Computed values

initially clean Al(111) surface with Br at a coverage of 3.6 × 10¹⁴ cm⁻², recoil ejection of AlBr from the surface, kick along the outward normal to the group AlBr as a whole with ligands that it shared with its neighbours, which has 9 Al-Al and 1 Br-Al bonds to the surface and whose Al lies 2.66 Å below the highest atom, 0.83 nm² cell at 0 K | RPBE on r²SCAN geometries (remark: the same calculation in r2SCAN missed its lab check on differences between elements' cohesive energies) | frozen-atom removal energy (to take neutral AlBr far away with every atom frozen): 1.96 eV
amorphous SiO₂ bearing free OH, reconstructed and then loaded with 2.8 HCl per square nanometre, recoil ejection of HCl from the surface, centre-of-mass kick of HCl away from the surface along its normal, not covalently bonded, Cl lying 1.35 Å below the highest atom, 1.45 nm² cell, 0 K | RPBE on r²SCAN geometries (remark: not checked against measurements; a learned potential made the glass) | frozen-atom removal energy (to take neutral HCl far away with every atom frozen): 0.36 eV
initially bare Ge(100), with buckled dimers (p(2×2)), then modified (added O: 1.6 per nm²), recoil ejection of GeO from the surface, kick along the outward normal to the group GeO as a whole with ligands that it shared with its neighbours, which has 3 Ge-Ge, 1 Ge-O and 1 O-Ge bonds to the surface and whose Ge lies 0.82 Å below the highest atom, 1.28 nm² cell at 0 K | PBEsol on r²SCAN geometries (remark: the same calculation in r2SCAN missed its lab check on differences between elements' cohesive energies) | frozen-atom removal energy (to take neutral GeO far away with every atom frozen): 5.11 eV
AlN(10-10), with one F on each top Al and one H on each top N, recoil ejection of F from the surface, kick along the outward normal to the F atom, which has 1 F-Al bond to the surface and is outermost, 0.93 nm² cell at 0 K | RPBE on r²SCAN geometries (remark: not checked against measurements) | frozen-atom removal energy (to take neutral F far away with every atom frozen): 6.79 eV
initially clean Mo(100) surface with N at a coverage of 15.2 × 10¹⁴ cm⁻², recoil ejection of MoN from the surface, kick along the outward normal to the entire MoN group with the ligands it shares with neighbours, 8 Mo–Mo, 3 Mo–N and 2 N–Mo surface bonds, Mo 1.07 Å beneath the top atom, cell area 0.79 nm², 0 K | r²SCAN+rVV10 on r²SCAN geometries (remark: the same calculation in r2SCAN missed its lab check on differences between elements' cohesive energies) | frozen-atom removal energy (to take neutral MoN far away with every atom frozen): 10.68 eV
HCl-modified (5.2 nm⁻²) reconstructed a-InGaZnO₄ surface with OH, recoil ejection of H2O from the surface, centre-of-mass kick of H₂O away from the surface along its normal, not covalently bonded, O lying 1.08 Å below the highest atom, 1.16 nm² cell, 0 K | r2SCAN (remark: not checked against measurements; a learned potential made the glass) | frozen-atom removal energy (to take neutral H2O far away with every atom frozen): 1.20 eV
initially bare MgO(100), then modified (O replaced by 2 F: 0.7 per nm²), recoil ejection of MgF2 from the surface, kick along the outward normal to the group MgF2 as a whole with ligands that it shared with its neighbours, which has 4 Mg-O and 5 F-Mg bonds to the surface and whose Mg lies 1.41 Å below the highest atom, 1.41 nm² cell at 0 K | HSE06 on r²SCAN geometries (remark: not checked against measurements) | frozen-atom removal energy (to take neutral MgF2 far away with every atom frozen): 13.75 eV
Si(111) surface capped with one H per outermost atom and then modified by adding HF at an areal density of 3.5 nm⁻², recoil ejection of F from the surface, F knocked outward at 0° to the surface normal, starting 0.28 Å below the highest atom, 1 F-Si bond to the substrate, 1.15 nm² supercell at 0 K | RPBE on r²SCAN geometries (remark: the same calculation in r2SCAN missed its lab check on differences between elements' cohesive energies) | frozen-atom removal energy (to take neutral F far away with every atom frozen): 6.43 eV